| Crystal | Space group | Functional | Remark | Total energy with respect to the Cmmm (form 1) structure [meV atom⁻¹] |
|---|---|---|---|---|
| rhombohedral ordered Mg₀.₅Zn₀.₅O | No. 166 | LDA (VWN) | doubtful: it includes the strain energy of another functional's geometry | -47.51 |